Bi2BrI5 in Cm
functional: PET-OMat-S+D3(BJ) (machine-learned potential)
formation energy per atom: -0.82 eV per atom